Simulation summary

N-type carriers in BaGaAlS₄ (P4/nbm) was studied in r2SCAN+SOC, where its Seebeck coefficient at 600 K (doping 1e+18 per cm³) equals -472 μV/K, its Seebeck coefficient at 600 K (doping 1e+19 per cm³) equals -277 μV/K and its Seebeck coefficient at 600 K (doping 1e+20 per cm³) equals -112 μV/K.
P-type transport in Ba₂(NO₃)(OH)₃ (P-62m) was studied in r2SCAN+SOC, where its Seebeck coefficient at 600 K (doping 1e+18 per cm³) equals 752 μV/K, its Seebeck coefficient at 600 K (doping 1e+19 per cm³) equals 555 μV/K, its Seebeck coefficient at 600 K (doping 1e+20 per cm³) equals 362 μV/K and its Seebeck coefficient at 600 K (doping 1e+21 per cm³) equals 198 μV/K.
Electrons in CaCu4As2 (R-3m) was studied in HSE06+SOC, where its Seebeck coefficient at 600 K (doping 1e+18 per cm³) equals -21 μV/K, its Seebeck coefficient at 600 K (doping 1e+19 per cm³) equals -21 μV/K, its Seebeck coefficient at 600 K (doping 1e+20 per cm³) equals -20 μV/K and its Seebeck coefficient at 600 K (doping 1e+21 per cm³) equals -14 μV/K.
Within HSE06+SOC, electrons in Sn2S3 (P21/m) is found to have a Seebeck coefficient at 600 K (doping 1e+18 per cm³) of -606 μV/K, a Seebeck coefficient at 600 K (doping 1e+19 per cm³) of -410 μV/K, a Seebeck coefficient at 600 K (doping 1e+20 per cm³) of -224 μV/K and a Seebeck coefficient at 600 K (doping 1e+21 per cm³) of -91 μV/K.
P-type transport in ordered BeSiAs₁.₅P₀.₅ (C2) was studied in r2SCAN+SOC, where its Seebeck coefficient at 600 K (doping 1e+18 per cm³) equals 583 μV/K, its Seebeck coefficient at 600 K (doping 1e+19 per cm³) equals 387 μV/K, its Seebeck coefficient at 600 K (doping 1e+20 per cm³) equals 208 μV/K and its Seebeck coefficient at 600 K (doping 1e+21 per cm³) equals 80 μV/K.
P-type transport in ordered AgGaSe₁.₅S₀.₅ (C2) was studied in HSE06+SOC, where its Seebeck coefficient at 600 K (doping 1e+18 per cm³) equals 608 μV/K, its Seebeck coefficient at 600 K (doping 1e+19 per cm³) equals 413 μV/K, its Seebeck coefficient at 600 K (doping 1e+20 per cm³) equals 238 μV/K and its Seebeck coefficient at 600 K (doping 1e+21 per cm³) equals 116 μV/K.
Within HSE06+SOC, n-type carriers in La₂MgO₄ (I4/mmm) is found to have a Seebeck coefficient at 600 K (doping 1e+18 per cm³) of -495 μV/K, a Seebeck coefficient at 600 K (doping 1e+19 per cm³) of -299 μV/K and a Seebeck coefficient at 600 K (doping 1e+20 per cm³) of -125 μV/K.
Within r2SCAN+SOC, p-type transport in SrS₂ (I4/mcm) is found to have a Seebeck coefficient at 600 K (doping 1e+18 per cm³) of 545 μV/K, a Seebeck coefficient at 600 K (doping 1e+19 per cm³) of 348 μV/K, a Seebeck coefficient at 600 K (doping 1e+20 per cm³) of 167 μV/K and a Seebeck coefficient at 600 K (doping 1e+21 per cm³) of 60 μV/K.
N-type carriers in tetragonal CsAgCl₂ was studied in HSE06+SOC, where its Seebeck coefficient at 600 K (doping 1e+18 per cm³) equals -452 μV/K, its Seebeck coefficient at 600 K (doping 1e+19 per cm³) equals -259 μV/K and its Seebeck coefficient at 600 K (doping 1e+20 per cm³) equals -97 μV/K.
Within r2SCAN+SOC, p-type transport in NaScS₂ (R-3m) is found to have a Seebeck coefficient at 600 K (doping 1e+18 per cm³) of 646 μV/K, a Seebeck coefficient at 600 K (doping 1e+19 per cm³) of 448 μV/K, a Seebeck coefficient at 600 K (doping 1e+20 per cm³) of 258 μV/K and a Seebeck coefficient at 600 K (doping 1e+21 per cm³) of 96 μV/K.
Within HSE06+SOC, n-type carriers in Sb₂Te₃ (C2/m) is found to have a Seebeck coefficient at 600 K (doping 1e+18 per cm³) of -307 μV/K, a Seebeck coefficient at 600 K (doping 1e+19 per cm³) of -296 μV/K, a Seebeck coefficient at 600 K (doping 1e+20 per cm³) of -129 μV/K and a Seebeck coefficient at 600 K (doping 1e+21 per cm³) of -41 μV/K.
Electrons in CuAl3As2Se2 (P-4m2) was studied in HSE06+SOC, where its Seebeck coefficient at 600 K (doping 1e+18 per cm³) equals -572 μV/K, its Seebeck coefficient at 600 K (doping 1e+19 per cm³) equals -376 μV/K, its Seebeck coefficient at 600 K (doping 1e+20 per cm³) equals -190 μV/K and its Seebeck coefficient at 600 K (doping 1e+21 per cm³) equals -65 μV/K.
P-type transport in AgBiW₂O₈ (C2/m) was studied in r2SCAN+SOC (remark: The holes are so heavy that they may hop rather than move in bands, which the calculation assumes), where its Seebeck coefficient at 600 K (doping 1e+18 per cm³) equals 772 μV/K, its Seebeck coefficient at 600 K (doping 1e+19 per cm³) equals 574 μV/K, its Seebeck coefficient at 600 K (doping 1e+20 per cm³) equals 376 μV/K and its Seebeck coefficient at 600 K (doping 1e+21 per cm³) equals 177 μV/K.
Within HSE06+SOC, n-type carriers in NaYS₂ (R-3m) is found to have a Seebeck coefficient at 600 K (doping 1e+18 per cm³) of -625 μV/K, a Seebeck coefficient at 600 K (doping 1e+19 per cm³) of -427 μV/K, a Seebeck coefficient at 600 K (doping 1e+20 per cm³) of -235 μV/K and a Seebeck coefficient at 600 K (doping 1e+21 per cm³) of -83 μV/K.
N-type carriers in Zr₂Pd₂AlSb (I-42d) was studied in r2SCAN+SOC (remark: The undoped crystal's own electrons and holes change the coefficient by 10 μV/K or more up to 10¹⁸ per cm³ at 600 K and up to 10¹⁹ at 900 K, and the second set's often at heavier doping and lower temperature too. Those values hang on the gap, and on giving electrons and holes the same relaxation time. HSE06 gives these bands a gap of 0.79 eV), where its Seebeck coefficient at 600 K (doping 1e+18 per cm³) equals -547 μV/K, its Seebeck coefficient at 600 K (doping 1e+19 per cm³) equals -450 μV/K, its Seebeck coefficient at 600 K (doping 1e+20 per cm³) equals -258 μV/K and its Seebeck coefficient at 600 K (doping 1e+21 per cm³) equals -93 μV/K.
Within r2SCAN+SOC, p-type transport in Ba₂GaGeN (P2₁/m) (remark: The undoped crystal's own electrons and holes change the coefficient by 10 μV/K or more up to 10¹⁹ per cm³ at 300 K, up to 10²⁰ at 600 K and up to 10²⁰ at 900 K, and the second set's often at heavier doping and lower temperature too. Those values hang on the gap, and on giving electrons and holes the same relaxation time. r2SCAN usually makes a gap too narrow. HSE06 gives these bands a gap of 0.37 eV) is found to have a Seebeck coefficient at 600 K (doping 1e+18 per cm³) of 84 μV/K, a Seebeck coefficient at 600 K (doping 1e+19 per cm³) of 121 μV/K, a Seebeck coefficient at 600 K (doping 1e+20 per cm³) of 155 μV/K and a Seebeck coefficient at 600 K (doping 1e+21 per cm³) of 51 μV/K.
P-type transport in Cs₂GeF₆ (Fm-3m) was studied in r2SCAN+SOC (remark: The holes are so heavy that they may hop rather than move in bands, which the calculation assumes), where its Seebeck coefficient at 600 K (doping 1e+18 per cm³) equals 905 μV/K, its Seebeck coefficient at 600 K (doping 1e+19 per cm³) equals 707 μV/K, its Seebeck coefficient at 600 K (doping 1e+20 per cm³) equals 509 μV/K and its Seebeck coefficient at 600 K (doping 1e+21 per cm³) equals 309 μV/K.
Within r2SCAN+SOC, n-type carriers in Ta₂Pt₃S₈ (Pbam) (remark: The undoped crystal's own electrons and holes change the coefficient by 10 μV/K or more up to 10¹⁹ per cm³ at 900 K, and the second set's often at heavier doping and lower temperature too. Those values hang on the gap, and on giving electrons and holes the same relaxation time. r2SCAN usually makes a gap too narrow. HSE06 gives these bands a gap of 1.15 eV) is found to have a Seebeck coefficient at 600 K (doping 1e+18 per cm³) of -616 μV/K, a Seebeck coefficient at 600 K (doping 1e+19 per cm³) of -422 μV/K, a Seebeck coefficient at 600 K (doping 1e+20 per cm³) of -230 μV/K and a Seebeck coefficient at 600 K (doping 1e+21 per cm³) of -59 μV/K.
Within HSE06+SOC, p-type transport in Sr₃Ca₃As₄P₂ (P-62m) is found to have a Seebeck coefficient at 600 K (doping 1e+18 per cm³) of 507 μV/K, a Seebeck coefficient at 600 K (doping 1e+19 per cm³) of 325 μV/K, a Seebeck coefficient at 600 K (doping 1e+20 per cm³) of 158 μV/K and a Seebeck coefficient at 600 K (doping 1e+21 per cm³) of 56 μV/K.
N-type carriers in ordered CuIn₀.₅Al₀.₅Se₁.₅S₀.₅ (P1) was studied in HSE06+SOC, where its Seebeck coefficient at 600 K (doping 1e+18 per cm³) equals -350 μV/K, its Seebeck coefficient at 600 K (doping 1e+19 per cm³) equals -167 μV/K and its Seebeck coefficient at 600 K (doping 1e+20 per cm³) equals -53 μV/K.
Within r2SCAN+U+SOC, p-type transport in Sr₂CoTaO₆ (Fm-3m) is found to have a Seebeck coefficient at 600 K (doping 1e+18 per cm³) of 902 μV/K, a Seebeck coefficient at 600 K (doping 1e+19 per cm³) of 704 μV/K, a Seebeck coefficient at 600 K (doping 1e+20 per cm³) of 506 μV/K and a Seebeck coefficient at 600 K (doping 1e+21 per cm³) of 309 μV/K.
Within r2SCAN+SOC, n-type carriers in In₂TeSe₄ (I4/m) is found to have a Seebeck coefficient at 600 K (doping 1e+18 per cm³) of -526 μV/K, a Seebeck coefficient at 600 K (doping 1e+19 per cm³) of -330 μV/K, a Seebeck coefficient at 600 K (doping 1e+20 per cm³) of -154 μV/K and a Seebeck coefficient at 600 K (doping 1e+21 per cm³) of -77 μV/K.
Within r2SCAN+SOC, n-type carriers in Zn₂(BO₃)(OH) (P2₁) is found to have a Seebeck coefficient at 600 K (doping 1e+18 per cm³) of -486 μV/K, a Seebeck coefficient at 600 K (doping 1e+19 per cm³) of -291 μV/K and a Seebeck coefficient at 600 K (doping 1e+20 per cm³) of -119 μV/K.
P-type transport in Ag₂S (Cmcm) was studied in HSE06+SOC, where its Seebeck coefficient at 600 K (doping 1e+18 per cm³) equals 719 μV/K, its Seebeck coefficient at 600 K (doping 1e+19 per cm³) equals 521 μV/K, its Seebeck coefficient at 600 K (doping 1e+20 per cm³) equals 324 μV/K and its Seebeck coefficient at 600 K (doping 1e+21 per cm³) equals 145 μV/K.
N-type carriers in CaNb₂O₄ (Pbcm) was studied in r2SCAN+SOC, where its Seebeck coefficient at 600 K (doping 1e+18 per cm³) equals -709 μV/K, its Seebeck coefficient at 600 K (doping 1e+19 per cm³) equals -511 μV/K, its Seebeck coefficient at 600 K (doping 1e+20 per cm³) equals -314 μV/K and its Seebeck coefficient at 600 K (doping 1e+21 per cm³) equals -130 μV/K.
Within r2SCAN+SOC, p-type transport in Ca₄GeP₄ (P4₂/nmc) (remark: The undoped crystal's own electrons and holes change the coefficient by 10 μV/K or more up to 10¹⁹ per cm³ at 600 K and up to 10²⁰ at 900 K, and the second set's often at heavier doping and lower temperature too. Those values, of which some even have their sign reversed, hang on the gap, and on giving electrons and holes the same relaxation time. r2SCAN usually makes a gap too narrow. HSE06 gives these bands a gap of 0.79 eV) is found to have a Seebeck coefficient at 600 K (doping 1e+18 per cm³) of 41 μV/K, a Seebeck coefficient at 600 K (doping 1e+19 per cm³) of 425 μV/K, a Seebeck coefficient at 600 K (doping 1e+20 per cm³) of 272 μV/K and a Seebeck coefficient at 600 K (doping 1e+21 per cm³) of 108 μV/K.
Within r2SCAN+SOC, p-type transport in MoO₂Br₂ (Cc) (remark: The undoped crystal's own electrons and holes change the coefficient by 10 μV/K or more up to 10¹⁸ per cm³ at 900 K, and the second set's often at heavier doping and lower temperature too. Those values hang on the gap, and on giving electrons and holes the same relaxation time. r2SCAN usually makes a gap too narrow. HSE06 gives these bands a gap of 1.98 eV) is found to have a Seebeck coefficient at 600 K (doping 1e+18 per cm³) of 711 μV/K, a Seebeck coefficient at 600 K (doping 1e+19 per cm³) of 514 μV/K, a Seebeck coefficient at 600 K (doping 1e+20 per cm³) of 320 μV/K and a Seebeck coefficient at 600 K (doping 1e+21 per cm³) of 147 μV/K.
Within HSE06+SOC, electrons in LaMoN3 (C2/c) is found to have a Seebeck coefficient at 600 K (doping 1e+18 per cm³) of -734 μV/K, a Seebeck coefficient at 600 K (doping 1e+19 per cm³) of -536 μV/K, a Seebeck coefficient at 600 K (doping 1e+20 per cm³) of -338 μV/K and a Seebeck coefficient at 600 K (doping 1e+21 per cm³) of -146 μV/K.
Within HSE06+SOC, p-type transport in wadeite (K₂ZrSi₃O₉) (remark: The holes are so heavy that they may hop rather than move in bands, which the calculation assumes) is found to have a Seebeck coefficient at 600 K (doping 1e+18 per cm³) of 830 μV/K, a Seebeck coefficient at 600 K (doping 1e+19 per cm³) of 632 μV/K, a Seebeck coefficient at 600 K (doping 1e+20 per cm³) of 434 μV/K and a Seebeck coefficient at 600 K (doping 1e+21 per cm³) of 238 μV/K.
Within HSE06+SOC, n-type carriers in BaTi₄O₉ (Pmmn) is found to have a Seebeck coefficient at 600 K (doping 1e+18 per cm³) of -708 μV/K, a Seebeck coefficient at 600 K (doping 1e+19 per cm³) of -510 μV/K, a Seebeck coefficient at 600 K (doping 1e+20 per cm³) of -314 μV/K and a Seebeck coefficient at 600 K (doping 1e+21 per cm³) of -138 μV/K.
Within r2SCAN+SOC, holes in Rb2LiPO4 (Cmc21) (remark: The holes are so heavy that they may hop rather than move in bands, which the calculation assumes) is found to have a Seebeck coefficient at 600 K (doping 1e+18 per cm³) of 811 μV/K, a Seebeck coefficient at 600 K (doping 1e+19 per cm³) of 613 μV/K, a Seebeck coefficient at 600 K (doping 1e+20 per cm³) of 414 μV/K and a Seebeck coefficient at 600 K (doping 1e+21 per cm³) of 216 μV/K.
Within HSE06+SOC, p-type transport in CdBeS₂ (P-4m2) is found to have a Seebeck coefficient at 600 K (doping 1e+18 per cm³) of 641 μV/K, a Seebeck coefficient at 600 K (doping 1e+19 per cm³) of 444 μV/K, a Seebeck coefficient at 600 K (doping 1e+20 per cm³) of 252 μV/K and a Seebeck coefficient at 600 K (doping 1e+21 per cm³) of 99 μV/K.